Calculated properties

Formula	Symmetry	System	Method	Result
tetragonal Rb2SrSnTe4(001) surface	I-42m, tetragonal	15.9 Å thick film	PBEsol	conduction band minimum below the vacuum level 4.24 eV
monoclinic In4Ga3P6As	Cm, monoclinic	neutral Ga_In (site 4 of 4), 42-site supercell	AM05	computed maximum gap around the Fermi energy 0.253 eV; computed highest occupied to lowest unoccupied eigenvalue gap 0.253 eV
monoclinic SrZrO3	C2/m, monoclinic	neutral Vac_Zr, 40-site supercell	AM05	total spin magnetic moment of the cell 3.998 Bohr magnetons; maximum spin magnetic moment on a single atom 0.915 Bohr magnetons
tetragonal PtNi2Cu3Al6	P4mm, tetragonal	neutral Vac_Al (site 1 of 6), 48 atoms per supercell, pure elements as reference	MACE-MPA-0 (machine-learned potential)	formation enthalpy 1.46 eV